First-principles data

Compound; Space group; Case; Method; Remark; Result
ordered GeS0.5Se0.5; P21/m; +4.5% shear deformation between [100] and [010]; DFT-PBE; -; directionally averaged hole effective mass (harmonic mean) 0.492 m_e
ordered SnHf0.5Ti0.5O3; Fm-3m; at the lattice parameters of Pb2HfTiO6; DFT (LDA); -; directionally averaged hole effective mass (harmonic mean) 0.357 m_e
ordered Sn0.5Si0.5O2; Cmmm; biaxially strained by +1.5% in the (010) plane, cell otherwise fixed; DFT-PBEsol; -; directionally averaged hole effective mass (harmonic mean) 1.357 m_e
ordered RbTa0.5Nb0.5O3; Fm-3m; -; DFT-PBEsol; doubtful; directionally averaged hole effective mass (harmonic mean) 1.409 m_e
ordered Si0.25Ge0.75O2; C2; uniaxial [100] strain of +2%; DFT-PBEsol; -; "directionally averaged hole effective mass (harmonic mean) 2.838 m_e; E(ε) − E(0) 0.644 meV/atom; σ (uniaxial, tension positive) 0.734 GPa"
GeSi2N4; P21/m; -; DFT-PBEsol; -; directionally averaged hole effective mass (harmonic mean) 1.123 m_e
AsTaO4; Cmmm; P = 1.5 GPa; DFT-PBEsol; -; directionally averaged hole effective mass (harmonic mean) 1.869 m_e
ScIn2AlN4; P4mm; +0.8% uniaxial strain along [110]; DFT-PBE; -; "directionally averaged hole effective mass (harmonic mean) 0.680 m_e; E(ε) − E(0) 0.452 meV/atom; σ (uniaxial, tension positive) 1.619 GPa"
HfZr3O8; P-4m2; -; PBEsol+SOC; doubtful; directionally averaged hole effective mass (harmonic mean) 1.587 m_e
ordered Sc0.25Ga0.5Al0.25N; Pm; -; DFT-PBE; doubtful; directionally averaged hole effective mass (harmonic mean) 2.774 m_e
Cs2SnGeCl6; P4/m; -; DFT-PBEsol; -; directionally averaged hole effective mass (harmonic mean) 0.064 m_e
Ge3Si7; R3m; -; DFT-PBE; -; directionally averaged hole effective mass (harmonic mean) 0.152 m_e
Ge5SiN8; F-43m; +4.5% uniaxial strain along [111]; PBE+D3(BJ); doubtful; directionally averaged hole effective mass (harmonic mean) 1.068 m_e
ordered GeS0.25Se0.5Te0.25; Pm; biaxially strained by +2% in the (001) plane, cell otherwise fixed; rev-vdW-DF2; -; "directionally averaged hole effective mass (harmonic mean) 0.477 m_e; E(ε) − E(0) 4.938 meV/atom; average in-plane stress (tensile positive) 1.628 GPa"
Ba2CaTi3O9; Cmmm; +2.4% shear deformation between [001] and [100]; DFT-r2SCAN; doubtful; directionally averaged hole effective mass (harmonic mean) 1.233 m_e
ordered BaHf0.25Zr0.25Ti0.5O3; Amm2; biaxial ε∥ = +1%, (100) plane; DFT-PBE; doubtful; directionally averaged hole effective mass (harmonic mean) 1.365 m_e